Computed values

DFT-PBEsol gives Cd3Hg3Se5Te (P3m1) a calculated HOMO-LUMO gap of 0.000 eV.
DFT-PBE gives cubic Ru-Rh compound Ru3Rh (Pm-3m) a volume per atom of 14.0 Å³ per atom.
SevenNet-l3i5 (machine-learned potential) predicts that rhombohedral indium scandium oxide (InScO3) (R32) has a volume per atom of 12.6 Å³ per atom.
r2SCAN+D3(BJ) predicts that hexagonal ordered In0.5Ga0.5Se (P63mc) (remark: doubtful: it includes the strain energy of another functional's geometry) has a formation enthalpy of -0.65 eV/atom.
r2SCANh predicts that a substitutional N impurity at the O site (next to 1 W) in tetragonal ordered Mo0.5W0.5O3 (P4mm) (site fraction 1/24) has a calculated largest energy gap near the Fermi level of 0.474 eV, a calculated HOMO-LUMO gap of 0.000 eV, a total magnetic moment per cell of 1 μB and a maximum local spin moment of 0.544 μB.
PBE0@PBE gives a (11-20)-oriented surface of trigonal ordered Sn0.5Si0.5C (P3m1) (8.4 Å thick film) a calculated E_gap of 1.68 eV.
DFT-PBEsol predicts that a neutral Si self-interstitial in beta-tin Si (I41/amd) (32-atom cell, μ_i = μ_i(pure element)) has a ΔE_f of 1.71 eV.
PBE+D3(BJ) predicts that monoclinic ordered In0.8Ga0.2P0.4Sb0.6 (Cm) has a calculated HOMO-LUMO gap of 0.000 eV.
PW91 predicts that Si substituting for As in HZn2AsO5 (P-1) (1 in 4) (remark: doubtful: it includes the strain energy of another functional's geometry) has a substitution energy E_sub of -3.07 eV.
PET-OMat-S (machine-learned potential) predicts that neutral antisite Li on the I sublattice in hexagonal LiIO3 (30-atom cell, μ_i = μ_i(pure element)) has a ΔE_f of 2.88 eV.
DFT-r2SCAN gives hexagonal Sr-Au compound SrAu5 (P6/mmm) an electronic density of states near the Fermi level (within about 0.4 eV) of 0.329 states/eV per atom.
DFT (LDA) predicts that a neutral missing S atom in hexagonal MoSSe (P-6m2) (24-atom cell, μ_i = μ_i(pure element)) (remark: doubtful: it includes the strain energy of another functional's geometry) has a ΔE_f of 3.68 eV.